DFT results

rock-salt magnesium monosulfide, (001) slab, 10.4 Å thick layer
functional: AM05
CBM depth below vacuum: 2.59 eV

MgZnO2 (Pmc21), (010) surface, 17.0 Å film
functional: LDA
CBM depth below vacuum: 4.89 eV

tetragonal perovskite strontium hafnium oxide, (100) slab, 5.7 Å thick layer
functional: PBE
CBM depth below vacuum: 1.59 eV

Cs2CaZnBr6 (Fm-3m), (110) surface, 11.8 Å film
functional: PBE
CBM depth below vacuum: 3.63 eV

cuprite (dicopper oxide), (111) slab, 7.3 Å thick layer
functional: HSEsol
CBM depth below vacuum: 3.89 eV
expt.: Cu2O (Pn-3m): electron affinity = 3.1 eV (approximate value)

PbMgO₂ (P4mm, no. 99), free-standing 2D crystal, layer count 2
functional: PBE+D3(BJ)
remark: doubtful
CBM depth below vacuum: 2.08 eV

MgSiO3 (Pnma), (001) surface, 7.2 Å film
functional: PBE
CBM depth below vacuum: 3.41 eV

tetradymite-type Sb₂SeTe₂ (R3̄m, no. 166), free-standing 2D crystal, layer count 3
functional: LDA
CBM depth below vacuum: 4.72 eV

ordered In₀.₈Ga₀.₂P (Imm2, no. 44), (100) slab, 4.1 Å thick layer
functional: PBEsol
CBM depth below vacuum: 3.73 eV

HfOTe (P3m1), (11-20) surface, 7.1 Å film
functional: optB88-vdW
CBM depth below vacuum: 4.25 eV

aluminum trichloride, free-standing 2D crystal
functional: r²SCAN
CBM depth below vacuum: 2.11 eV

cubic caesium hexafluoroaluminate, (110) slab, 9.8 Å thick layer
functional: PBE0@PBE
CBM depth below vacuum: 1.18 eV